DFT results

Formula, Space group, Method, Mean Ag-site bond distance (CN = 14) [angstrom]
monoclinic Ni3Ag2Al, No. 12, DFT (r2SCAN), 2.744
monoclinic Co2Ni2AgAl5, No. 10, DFT (r2SCAN), 2.775